Computed values

Calculations on scheelite-type strontium molybdate (I4_1/a) (biaxially strained by +4.5% in the (100) plane) with r2SCAN yield an energy relative to the unstrained cell of 18.36 meV/atom and a mean in-plane stress, positive in tension of 4.221 GPa.

With PET-OMAD-S (machine-learned potential), we obtain for the strontium silver magnesium phosphide Sr3Ag2Mg2P4 (P-3m1) (biaxially strained by -1% in the (10-10) plane) an energy relative to the unstrained cell of 1.630 meV/atom and a mean in-plane stress, positive in tension of -1.169 GPa.

With r2SCAN+D3(BJ), we obtain for ordered InSe0.75S0.25 (R3m) (uniaxial strain ∥ [11-20]: +1%) an energy relative to the unstrained cell of 0.544 meV/atom and a uniaxial stress, positive in tension of 0.601 GPa.

Calculations on BiSBr (bismuth sulfide bromide) (P2_1/m) (biaxially strained by -0.8% in the (100) plane) with r2SCAN+D3(BJ) yield an energy relative to the unstrained cell of 0.443 meV/atom and a mean in-plane stress, positive in tension of -0.293 GPa.